Computed values

Ru (space group P63/mmc), H_i–S_Ru defect pair, supercell of 96 sites, d_pair = 2.42 Å, no host neighbors in common, CN(H–Ru) = 5 by r2SCAN => off-center displacement of S 0.58 Å
SiO2/GaN (polar faces), Ga atom (bonded to 3 N at 1.87 to 1.89 Å; 3.2 Å from the defect's centre; 1.1 Å into the GaN from the interface at the Ga face (0001) of GaN) at an O vacancy with added H (charge +1; 0.9 Å into the amorphous SiO2 from the interface at the Ga face (0001) of GaN) in a stack by r2SCAN ΔSCF on HSE06 geometries (remark: atoms' shifts narrowly missed their lab check; one small model of the interface) => Ga 2p XPS chemical shift relative to the average binding energy inside defect-free GaN 1.39 eV
bare NiO(100), reaction Ni* + 2 HCl(g) + pyridine(g) → Ni vacancy holding 2 H + NiCl2(py)(g) (py = pyridine) at a top Ni atom (originally bonded to 5 O), 1.38 nm² cell by r2SCAN+rVV10 (remark: not checked against measurements) => total reaction energy per atom removed -0.79 eV
MgO (space group Fm-3m), Li on Mg's site, charge +1, spin 1, about Cs symmetry, nucleus: O with 6 Mg at 2.08 to 2.14 Å, 2.96 Å from the atom with the most spin, mean of 2 alike by PBEsol on HSE06 geometries (remark: HSE06, which gave the structure, may spread the hole too far) => a_iso(¹⁷O) -0.64 MHz, anisotropic part b of the ¹⁷O hyperfine interaction (A∥ = a_iso + 2b) -3.11 MHz, ¹⁷O NQCC -0.70 MHz, atomic spin population (Voronoi partitioning) 0.043 electrons
the gas-phase silylation Ni(CH2CHCH2)Cp + SiHCl3 → Ni(SiCl3)Cp + CH3CHCH2 by PW6B95-D3(BJ)//ωB97X-D3(BJ) (remark: not checked against measurements) => enthalpy of activation at 298 K (triplet pathway, from separated reactants) 79.9 kJ mol⁻¹
HfZrO4 (space group Pc), W-Si pair (W_Hf–Si_Hf), polar orthorhombic phase, Hf and Zr in alternate (001) planes, charge +2, atom: W with 7 O at 1.85 to 2.25 Å, part of the defect by r2SCAN ΔSCF (remark: such values missed their lab check, which had only other elements) => W 4f XPS chemical shift vs. W on the Hf site (q = +2) -0.25 eV, initial-state contribution to the W 4f core-level shift relative to substitutional W on the Hf site in charge state +2 -0.29 eV, final-state screening term in ΔE_B(W 4f) relative to W_Hf(q = +2) 0.04 eV
β-Si3N4(0001) with 6.0 NH2 and 6.0 NH per nm², reaction N-H* + HfI4 → N-HfI3* + HI (first ligand exchange), 1.50 nm² cell by RPBE//r2SCAN+rVV10 (remark: r2SCAN+rVV10 missed its lab check on barriers; a lower path may exist; the path ends above the lowest product, and the step's own rise may be far lower) => ΔE‡_overall, largest rise from any state to a subsequent one, desorption step included 1.04 eV
splitting of chemisorbed HBr into bromine and hydrogen adatoms on Mo(321) pre-covered by bromine at 7.2 atoms/nm², surface cell area 1.11 nm² by harmonic transition-state theory on optB88-vdW//rev-vdW-DF2 (remark: the same calculation in rev-vdW-DF2 missed its lab check on clean surfaces' barriers; the saddle is mainly another motion than the bond's breaking) => log₁₀ of the forward rate constant k_f (s⁻¹) at 200 °C 11.8, log₁₀ of the forward rate constant k_f (s⁻¹) at 300 °C 12.0, log₁₀ of the forward rate constant k_f (s⁻¹) at 400 °C 12.2, log10 of the backward rate constant in site⁻¹ s⁻¹ at 300 °C and unit coverages -5.3
P63mc ZnO containing 2.6×10²¹ cm⁻³ of Ti_Zn substitutional defects (6.25% of Zn sites), periodic neutral doping, host r2SCAN lattice, single mirror plane at the site, without spin-orbit coupling by TASK on r2SCAN geometries (remark: not checked against measurements; another form is close in energy, and other methods may prefer it) => average energy of the third-lowest majority-spin Ti-d-derived state in the conduction band, referenced to the valence band maximum 4.88 eV, bottom of the third-lowest majority-spin Ti d level in the conduction band (above the valence band edge) 4.39 eV, top of the third-lowest majority-spin Ti d level in the conduction band (above the valence band edge) 5.55 eV, fractional occupation of the third-lowest majority-channel Ti d state in the conduction band 0.0 %, share on Ti of the third-lowest majority-spin Ti d level in the conduction band 67 %
gaseous SbCl2(OtBu), name: (tert-butoxo)dichloroantimony by ωB97M-V without VV10//ωB97X-D3(BJ) => μ 1.93 D
adsorbate-free β-Ga2O3(010), surface Ga atom (bonded to 5 O; 1.7 Å below the adsorbate-free surface's top heavy atom) beside reacted AlCl3 (split into AlCl2 (on Ga and O) and Cl (on Ga)), θ = 0.73 nm⁻² by PBEsol ΔSCF on r2SCAN+rVV10 geometries (remark: its lab check passed, but had no case like this; the surface is metastable, as it has a lower form; other products may be lower) => XPS chemical shift of Ga 2p3/2 from the substrate component 0.53 eV
adsorbate-free Pd(111), O atom (bonded to C, and to Pd of the surface) of intact adsorbed HCOOH, θ = 0.95 nm⁻² by r2SCAN ΔSCF on r2SCAN+rVV10 geometries => binding energy of the O 1s photoemission line (zero at the Fermi level, calibrated using one measured line) 531.95 eV
amorphous In-Ga oxide (In:Ga = 1:2), Ga atom (bonded to 5 O at 1.84 to 2.11 Å), defect-free, quenched sample 7 by HSE06 on r2SCAN geometries (remark: such values missed their lab check; a learned potential made the glass) => NQCC C_Q for Ga-71 15.5 MHz
cleavage of SiH2I2* into SiH2I* + I* on a CoSi2(111) slab terminated by Si and pre-covered by 3.6 CO per nm², surface cell area 1.12 nm² by RPBE//rev-vdW-DF2 (remark: any barrier to entering the layer is left out) => transition-state energy relative to the gas-phase reactant 0.87 eV
SiH3Cl* → SiH2Cl* + H* on Br-precovered, Si-terminated tetragonal MoSi2(112) (6.5 Br/nm²), surface cell area 1.24 nm² by r2SCAN+rVV10//rev-vdW-DF2 (remark: not checked against measurements; the surface itself rearranges; the layer rearranges into a higher form than its reference, and a lower one may exist; the layer has a lower arrangement that the search missed) => reaction energy with each species adsorbed separately 0.01 eV
a Si dangling bond (backed by three Si) with added H near the interface of SiO2 on Si0.75Ge0.25(001) strained to Si, 0.8 Å into the Si0.75Ge0.25 from interface 2 by HSE06 (remark: one site in one model; a lower structure may be missing; this method missed its lab check) => E_pass (vs. H2 molecules, E_F at Si0.75Ge0.25 midgap, exothermic if negative) -1.09 eV